crystal & symmetry & case & functional & remark & lattice relaxation energy in charge state 0, starting from the relaxed structure of charge state +1 [eV] \\
\hline
alpha-quartz SiO2 & P3221 & C on Si's site, net spin 1 μB at charge +1 and 0 μB at charge 0 & r²SCAN & such values missed their lab check & 2.68 \\